{"formula": "MnFeGe₂(001) surface", "sg": "P2₁, No. 4", "case": "4.7 Å film", "xc": "PBE", "mean nearest-neighbour distance [Å]": 2.397, "separation of the film's two opposite outermost atomic planes [Å]": 3.079, "shortest nearest-neighbor distance [Å]": 2.383}
{"formula": "CoNi₄Al₅(110) surface", "sg": "P4/m, No. 83", "case": "9.1 Å film", "xc": "PBE", "mean nearest-neighbour distance [Å]": 2.438, "separation of the film's two opposite outermost atomic planes [Å]": 8.060, "shortest nearest-neighbor distance [Å]": 2.380}
{"formula": "CuPt-ordered InAlP2", "sg": "R3m", "case": "(11-20) surface, 6.0 Å film", "xc": "PBEsol", "mean nearest-neighbour distance [Å]": 2.389, "separation of the film's two opposite outermost atomic planes [Å]": 4.611, "shortest nearest-neighbor distance [Å]": 2.332}
{"formula": "WGeSi", "sg": "I4mm", "case": "(110) surface, 9.2 Å film", "xc": "PBE", "mean nearest-neighbour distance [Å]": 2.561, "separation of the film's two opposite outermost atomic planes [Å]": 7.385, "shortest nearest-neighbor distance [Å]": 2.509}